Calculated properties

1. orthorhombic PbBrI (space group Pnma, #62): PBE0-1/3 calculated widest gap near the Fermi level 4.724 eV, calculated gap between filled and empty levels 4.724 eV
2. triclinic Ca2AgTeO6 (space group P1, #1), V_O^× defect (site 2 of 6), 30-atom cell: DFT (PBEsol) mean outward shift of the defect site's first shell of neighbours -0.006 Å, largest shift of a host atom 1.881 Å
3. PdZn5 (space group Amm2), (110) surface, 4.6 Å film: PET-OMat-S (machine-learned potential) (remark: doubtful) surface energy 0.64 J/m²
4. orthorhombic CdHgAsBr (space group Pmma, #51), ultrathin sheet, 1 layer: DFT-LDA electron affinity 4.37 eV
5. cubic PdNiSb (space group F-43m, #216), (1 1 0)-oriented surface, 8.3 Å film: HISS density of states within about 0.2 eV of the Fermi level 0.494 states/eV per atom
6. orthorhombic Pb2CdSSe2 (space group Imm2, #44), (0 1 0)-oriented surface, 8.9 Å film: HSE06 hybrid DFT calculated band gap 1.40 eV
7. La3Ni2N3P2 (space group I4/mmm): r2SCAN meta-GGA density of states within about 0.2 eV of the Fermi level 0.319 states/eV per atom
8. monoclinic Rb2NbF2Br4 (space group C2/m, #12): PET-MAD-S 1.6 (machine-learned potential) shear modulus (Hill average) 6.36 GPa, Young's modulus (Hill average) 16.02 GPa, Poisson's ratio (Hill average) 0.258, longitudinal speed of sound in a polycrystal 2.270 km/s, transverse speed of sound in a polycrystal 1.296 km/s, elastic Debye temperature 137.6 K
9. tetragonal Ba3CrO5 (space group I4/mcm, #140): DFT (PBEsol) largest spin moment on one atom 1.475 μB
10. triclinic CoAgCu5 (space group P1, #1): HSE06 hybrid DFT density of states within about 0.4 eV of the Fermi level 0.244 states/eV per atom, largest spin moment on one atom 2.018 μB
11. CdBr2, sheet: HSE12s calculated widest gap near the Fermi level 4.685 eV, calculated gap between filled and empty levels 4.685 eV
12. cubic YB6 (space group Pm-3m, #221), Cr_Y defect, 1 in 4: PBEsol+SOC density of states within about 0.4 eV of the Fermi level 0.147 states/eV per atom, net spin moment of the cell 3.976 μB, largest spin moment on one atom 3.631 μB, largest orbital moment on one atom, in size 0.016 μB
13. cubic Sr6HfO8 (space group Fm-3m, #225): r2SCAN meta-GGA volume 17.4 Å³ per atom
14. Zr2Pd9Zn (space group P4/mmm), Ta substituting for Zr, 1 in 4: DFT (PBEsol) substitution energy 1.09 eV
15. Heusler VCo2Ga, (1 1 0)-oriented surface, 8.0 Å film: PBEsol+DMFT largest lasting moment of a d shell in the paramagnet 0.428 μB, largest instantaneous moment of a d shell 1.959 μB, mass enhancement of the quasiparticles 1.548
16. rhombohedral CdInPS (space group R3m, #160): TASK calculated band gap 2.00 eV